The V_N–C complex in tungsten mononitride in Pm-3m, cubic was studied in PBEsol on rescaled r2SCAN geometries (remark: not checked against measurements), where its log10 of the vacancies per host atom needed to trap half of the C (100 °C) equals -14.7, its log10 of the vacancies per host atom needed to trap half of the C (400 °C) equals -8.5 and its log10 of the vacancies per host atom needed to trap half of the C (800 °C) equals -5.6.
The V_Mo–C complex in trimolybdenum silicide in Pm-3n, cubic was studied in r2SCAN+rVV10 on rescaled r2SCAN geometries (remark: not checked against measurements), where its log10 of the vacancies per host atom needed to trap half of the C (100 °C) equals -33.0, its log10 of the vacancies per host atom needed to trap half of the C (400 °C) equals -18.6 and its log10 of the vacancies per host atom needed to trap half of the C (800 °C) equals -12.0.